Calculated properties

V_O in a-In-Sn-O (In:Sn = 5:1), O coordination 2 In + 1 Sn, mean of 4 sites; HSE (remark: a learned potential made the glass; not checked against measurements); lowest single-hop vacancy migration barrier, charge +2 0.93 eV
bare Pd(111), ordered monolayer of the phosphonic acid C6H7O3P (R-PO(OH)2 → RPO3H* + ½ H2, R = phenyl); BEEF-vdW on rev-vdW-DF2 geometries (remark: not checked against measurements; r2SCAN+rVV10's magnetism here may be an artefact; a small difference, which magnifies errors; at one density or more, without spin, though the layer may be magnetic); incremental reaction energy per added molecule (3.81 → 4.36 nm⁻², negative if exothermic) 1.2 eV; incremental reaction energy per added molecule (4.36 → 5.09 nm⁻², negative if exothermic) 0.9 eV
β-Si3N4(0001) with 6.0 NH2 and 6.0 NH per nm², C atom (in C2CoNO3; bonded to O and Co; one of 2 alike) of the adsorbed product of the step Co(CO)3(NO) → Co(CO)2(NO)* + CO, coverage 0.67 per nm²; r2SCAN+rVV10 (remark: the product may have lower forms); bond distance R(C–O) 1.15 angstrom; bond distance R(C–Co) 1.76 angstrom; height z (z = 0 at the top heavy atom of the adsorbate-free surface) 2.7 angstrom
amorphous multicomponent oxide with In, Ga and Zn cations in a mole ratio of 3:2:1, 36 In atoms, defect-free quenched configuration #8; r2SCAN with semicore states (remark: such values missed their lab check, which had only other elements; a learned potential made the glass); mean absolute ¹¹⁵In quadrupolar coupling constant C_Q over all sites 240 MHz; mean abs(C_Q) of ¹¹⁵In (14 sites, In–O CN = 5) 248 MHz; mean abs(C_Q) of ¹¹⁵In (21 sites, In–O CN = 6) 224 MHz